PbSe3 (P-421m), (100) surface plane by r²SCAN+rVV10 (remark: perhaps lowered by a distortion) -> surface energy 0.4 J/m²
Sb3AsO6 (R-3m), (11-23) surface plane by r²SCAN+rVV10 -> surface energy 0.3 J/m²
pyrite-type FeSe2, (211) surface plane, spin polarization neglected by DFT (LDA) -> surface energy 1.3 J/m²
Na2Mg2Al(PO4)3 (C2), (100) surface plane by DFT-r2SCAN -> surface energy 0.7 J/m²
Sr4Ga8Ge15 (R3), (10-11) surface plane by r²SCAN+rVV10 (remark: may be polar) -> surface energy 0.9 J/m²
LiGaSi5As6 (P31m), (0001) surface by DFT-r2SCAN -> surface energy 0.2 J/m²
Co4Cr2O9 (Pbcn), (111) surface plane by DFT-r2SCAN -> surface energy 1.9 J/m²
Ba4PdSb2 (I-42d), (100) surface plane by r²SCAN+rVV10 (remark: may be polar) -> surface energy 0.7 J/m²
CsPd2P2 (I4/mmm), (103) surface by DFT-r2SCAN -> surface energy 0.4 J/m²
CsW2(NO2)F14 (Pa-3), (110) surface plane by r²SCAN+rVV10 -> surface energy 0.1 J/m²
Y2MnO5 (C2/m), (001) surface plane by DFT-PBEsol -> surface energy 1.2 J/m²
Sc4Se3S2 (C2/m), (101) surface plane by r²SCAN+rVV10 -> surface energy 0.7 J/m²
CdSb-type ZnSb, (100) surface plane by DFT-r2SCAN -> surface energy 0.4 J/m²
Sn2As3P (Cm), (021) surface plane by DFT-r2SCAN -> surface energy 0.5 J/m²
Ca3Mg5Zn10 (Cc), (20-1) surface plane by DFT-r2SCAN -> surface energy 1.0 J/m²
Li3Au5S4 (R-3m), (21-31) surface plane by DFT-r2SCAN -> surface energy 0.4 J/m²